With DFT (r2SCAN), we obtain for ZnScInS3 in Cmcm an electron effective mass of 1.10 m_e.
With r2SCAN+rVV10, we obtain for KMg4As3 in R-3m an electron effective mass of 0.29 m_e.
Calculations on triclinic Sr2WN3 in P-1 with DFT (r2SCAN) yield an electron effective mass of 0.78 m_e.
Calculations on beta-SrUO4 with DFT (r2SCAN) yield an electron effective mass of 30.00 m_e.
Calculations on triclinic C16H15N3O in P-1 with r2SCAN+rVV10 yield an electron effective mass of 8.10 m_e.
Calculations on monoclinic Y2Si2O7 in P2_1/m with DFT (r2SCAN) yield an electron effective mass of 0.69 m_e.
With r2SCAN+rVV10, we obtain for monoclinic CsAgPuCl5 in C2/c an electron effective mass of 23.00 m_e.
Calculations on K5CuO2(CO3) in Aem2 with DFT (r2SCAN) yield an electron effective mass of 1.40 m_e.
Calculations on K3Sr2PtO6 in C2/m with DFT (r2SCAN) yield an electron effective mass of 23.00 m_e.
With r2SCAN+rVV10, we obtain for Ba(NH3)2S2 in P-1 an electron effective mass of 0.61 m_e.
With r2SCAN+rVV10, we obtain for orthorhombic C8H12N2NiO4S in Pmc2_1 an electron effective mass of 17.00 m_e.
With r2SCAN+rVV10, we obtain for CsHgRuBr6 in C2 an electron effective mass of 21.00 m_e.
With r2SCAN+U, we obtain for Na2UO2(BO3) in Cmcm an electron effective mass of 8.20 m_e.
Calculations on monoclinic Li2PaS3 in C2/m with DFT (r2SCAN) yield an electron effective mass of 2.90 m_e.
With DFT (r2SCAN), we obtain for trigonal RbAgGeF6 in P312 an electron effective mass of 0.65 m_e.
With DFT (r2SCAN), we obtain for BaZrN2 in P4/nmm an electron effective mass of 0.34 m_e.
Calculations on Sr2BiSbO6 in P21/c with DFT (r2SCAN) yield an electron effective mass of 0.47 m_e.
With r2SCAN+U, we obtain for monoclinic Mn2SiF8 in C2/m an electron effective mass of 0.55 m_e.
With r2SCAN+rVV10, we obtain for GeTeSe in P1 an electron effective mass of 0.45 m_e.
Calculations on orthorhombic K2MgSiO4 in Pca2_1 with DFT (r2SCAN) yield an electron effective mass of 0.46 m_e.
With r2SCAN+U, we obtain for triclinic V2O3F3 in P1 an electron effective mass of 39.00 m_e.
With r2SCAN+rVV10, we obtain for monoclinic Tl3BrF2 in P2_1/m an electron effective mass of 0.68 m_e.
With r2SCAN+rVV10, we obtain for triclinic C8H10F3N3O3 in P-1 an electron effective mass of 6.90 m_e.
Calculations on KTl2AuO2 in Pnnm with r2SCAN+rVV10 yield an electron effective mass of 0.58 m_e.